DFT results

As1 Cs2 Li1 Na3 P1 (space group Pm) by DFT-LDA → energy of formation -0.41 eV per atom
S3 Se2 Te1 Zr3 (space group Cm) by r2SCAN+D3(BJ) → lattice constant a 19.49 Å, lattice constant b 3.761 Å, lattice constant c 6.250 Å, density 4.754 g/cm³, mean distance to the nearest neighbour 2.614 Å, β of the conventional cell 92.59 °
Ca1 Pt2 Sn1 Zr1 (space group I-4m2) by r²SCAN → energy of formation -0.94 eV per atom
Ba1 O6 W1 Zr1 (space group P312) by r2SCAN+rVV10 → calculated band gap 3.81 eV
CdPdAu6 (space group I4/mmm) by MS0 (remark: doubtful) → density of states within about 0.2 eV of the Fermi level 0.308 states/eV per atom
B2 In1 P2 Sb1 (space group P3m1) by PBEsol+D3(BJ) → energy of formation 0.23 eV per atom
AgCuCl6 (space group R-3) by DFT-LDA → density of states within about 0.2 eV of the Fermi level 1.015 states/eV per atom, shear modulus (Hill average) 7.23 GPa, Young's modulus (Hill average) 20.29 GPa, elastic constant C11 43.20 GPa, elastic constant C12 22.06 GPa, elastic constant C13 37.71 GPa
3R-WS2 (space group R3m), +3.6% uniaxial strain along [11-20] by rev-vdW-DF2 → mean transverse strain -0.842 %
In1 N4 Sc1 Y2 (space group C2/m) by HISS → calculated band gap 2.52 eV
Al2 In1 N3 (space group I-4m2) by PBEsol on HSE06 bands + SOC → hole mobility at 300 K (in the basal plane) 22.98 cm²/(V s), hole mobility at 300 K (along c) 19.72 cm²/(V s), hole mobility at 300 K (in the strained plane, on average) 22.98 cm²/(V s), hole mobility at 300 K (normal to the strained plane) 19.72 cm²/(V s)
Cd3 S1 Te4 Zn2 (space group R3m) by GGA-PBEsol → hole mass (harmonic mean over directions) 0.168 m_e, shear modulus (Hill average) 17.68 GPa, Young's modulus (Hill average) 47.15 GPa, elastic constant C11 73.96 GPa, elastic constant C12 33.68 GPa
HfSe2Br2 (space group C2/m) by HSE06+D3 → calculated smallest direct gap 2.163 eV